Crystal	Symmetry	System	Functional	Remark	Electron affinity [eV]	measured
BiSbSe₃	-	ultrathin sheet	DFT (LDA)	-	5.40	-
BN	P6̄m2, #187	ultrathin sheet, 5-layer slab	PBE0@PBE	-	0.52	BN (cubic, F-43m): electron affinity -0.3 eV
SrCaPBr	P4/mmm	(110) surface, 12.3 Å film	DFT (r2SCAN)	-	2.60	-
SnSSe	P-3m1	sheet, 3 layers	DFT (LDA)	doubtful	5.59	-